Simulation summary

r2SCAN ΔSCF on r2SCAN+rVV10 geometries run on hydroxylated monoclinic (-111) HfO2 with surface densities of 2.3 × 10¹⁴ cm⁻² terminal OH, 2.3 × 10¹⁴ cm⁻² bridging OH and 2.3 × 10¹⁴ cm⁻² H2O, O atom (in C9H21O3Ti; bonded to C and Ti; one of 2 alike) of the adsorbed product of the step O-H* + Ti(OiPr)4 → O-Ti(OiPr)3* + iPrOH, adsorbate coverage of 0.76 per nm² (remark: its lab check passed, but had no case like this; the product may have lower forms) finished: core-level O 1s binding energy (from the vacuum level of the adsorbate-free surface, calibrated to one measured line) = 535.75 eV, core-level O 1s binding-energy shift (relative to the substrate's own line) = 1.01 eV, initial-state part of the O 1s shift (relative to the substrate's own line) = 0.69 eV, final-state (screening) part of the O 1s shift (relative to the substrate's own line) = 0.32 eV